DFT (r2SCAN) gives AlMgLiH₆ [P6₃] a first-stage gravimetric H₂ release capacity of 3.14 %. DFT (r2SCAN) gives K2Mg3H8 [Cmmm] a first-stage gravimetric H₂ release capacity of 1.27 %. DFT (r2SCAN) predicts that KGeH₂ [P1] has a first-stage gravimetric H₂ release capacity of 0.89 %.